* CoPt$_6$Rh$_2$Sc$_3$ (C2/m): HISS calculated electronic band gap 0.00 eV
* In$_2$Sc$_3$Te$_6$ (C2/m), (110)-oriented surface, 17.8 Å thick film: r2SCAN meta-GGA work function Φ 4.81 eV
* RhPt4Pd7 (P-3m1), Zn substituting for Pd (site 4 of 4), 14.3% Zn: DFT-LDA N(E) within ~0.4 eV of E$_F$ 1.407 states/eV per atom
* Si6Ge5Sn (Pm), Al substituting for Si (site 4 of 6), 1 in 24: optPBE-vdW (remark: doubtful: it includes the strain energy of another functional's geometry) substitutional energy 0.27 eV
* FeSbSe (P2$_1$/c), (010)-oriented surface, 12.1 Å thick film: HSE06 hybrid DFT CBM depth below vacuum 4.33 eV
* AlCuLaSi$_2$ (I-4m2), (100)-oriented surface, 6.1 Å thick film: GGA-PBEsol work function Φ 3.86 eV
* scheelite zirconium orthogermanate: r²SCANh calculated largest eigenvalue gap in the neighborhood of the Fermi level 5.492 eV, calculated highest occupied to lowest unoccupied eigenvalue gap 5.492 eV
* AgAl$_2$Te$_4$ (P-42m), neutral interstitial N, 28 atoms/cell: mBEEF N(E) within ~0.4 eV of E$_F$ 0.344 states/eV per atom